Simulation summary

* adsorbate-free W(110), Cl atom (in ClTi; bonded to Ti, and to W of the surface) of the adsorbed product of the step TiCl2* → TiCl* + Cl* (earlier: TiCl4 dissociates at its bond to Cl, then the fragment gives Cl to the face), adsorbed at an areal density of 0.88/nm²: r2SCAN+rVV10 (remark: the product may have lower forms) bond length Cl-Ti 2.32 Å, bond length Cl-W (to the surface) 2.59 Å, height above the adsorbate-free surface's top heavy atom 2.7 Å